Calculated properties

Sr2GaSn [P21/m] | DFT-r2SCAN | reflectance at a wavelength of 450 nm: 45 % | reflectance at a wavelength of 550 nm: 46 % | reflectance at a wavelength of 633 nm: 46 % | reflectance at a wavelength of 650 nm: 46 %
BaSrCa2Se4 [P2/m] | r²SCAN+rVV10 | average QTAIM atomic volume of Ba: 26.5 Å^3 | average QTAIM atomic volume of Sr: 19.8 Å^3 | average QTAIM atomic volume of Ca: 14.3 Å^3 | average QTAIM atomic volume of Se: 40.1 Å^3
PbAsO2Cl [P212121] | DFT-r2SCAN | average QTAIM atomic volume of Pb: 23.0 Å^3 | average QTAIM atomic volume of As: 17.6 Å^3 | average QTAIM atomic volume of O: 14.6 Å^3 | average QTAIM atomic volume of Cl: 30.5 Å^3
Rb2ThSi3O9 [P63/m, #176] | r²SCAN+SOC | spin splitting ΔE_VB: 0.00 meV | linear spin-splitting coefficient for holes: 0.00 eV Å | spin splitting Δ_CB: 0.00 meV | spin-splitting coefficient α_CB: 0.00 eV Å
BaIrGa4 [Pmma, #51] | DFT-r2SCAN | computed E_gap: 0.0 eV
HoPtSi [Pnma, #62] | DFT-r2SCAN | lightness (L*): 72 | colour parameter a*: -1 | CIE 1976 b* coordinate: 5 | chroma C*: 6
Rb2NaTl3I6 [C2/m, #12] | r²SCAN+rVV10 | magnitude of C_Q(Na): 0.578 MHz | highest-frequency Na NQR line: 0.300 MHz
RbUSe2Cl [P21/m, #11] | r²SCAN+rVV10 | ΔH_f: -1.8 eV atom⁻¹
FeIr3 [Imm2, #44] | DFT-r2SCAN | Fermi-level density of states g(E_F) in the presence of SOC: 0.64 per eV per atom | spin-orbit-corrected cohesive energy E_coh: 6.06 eV atom⁻¹
K2BaCeO4 [P2/m, #10] | r²SCAN shifted to the HSE06 gap | refractive index at 39° from [001] at a wavelength of 589 nm: 1.80 | refractive index for 589 nm light polarised parallel to the b-axis: 1.89 | real part of the refractive index at 589 nm with the electric field 19° off the a axis: 1.97
Ba3Zn3Al [Cmcm, #63] | DFT-r2SCAN | spectral width of the indefinite-permittivity range: 0.00 eV | average interband ε₂ between 800 and 2500 nm: 40
ScPt4Al3 [R-3m] | DFT-r2SCAN | Fermi-level density of states g(E_F) in the presence of SOC: 0.28 per eV per atom | spin-orbit-corrected cohesive energy E_coh: 5.51 eV atom⁻¹
Tl3Cr2PuS6 [C2/m, #12] | DFT-r2SCAN | magnitude of the Cr spin magnetic moment with spin-orbit coupling: 2.87 μ_B | magnitude of the Pu spin magnetic moment with spin-orbit coupling: 4.38 μ_B | total spin magnetic moment with spin-orbit coupling: 10.82 μB per formula unit
Sc3Ru2Ga4 [C2/m] | DFT-r2SCAN | Sc 3d contribution to N(E_F) in states per eV per Sc atom: 0.36 | Ru 4d contribution to N(E_F) in states per eV per Ru atom: 0.41 | Ga 4s contribution to N(E_F) in states per eV per Ga atom: 0.018 | Ga 4p contribution to N(E_F) in states per eV per Ga atom: 0.19
Y2In3Si [Pmm2] | DFT-r2SCAN | Y 4d contribution to N(E_F) in states per eV per Y atom: 0.63 | In 5s contribution to N(E_F) in states per eV per In atom: 0.052 | In 5p contribution to N(E_F) in states per eV per In atom: 0.20 | Si 3p contribution to N(E_F) in states per eV per Si atom: 0.14
Y5Al3 [P63/mcm] | DFT-r2SCAN | first-neighbor distance r(Y–Al): 3.09 angstrom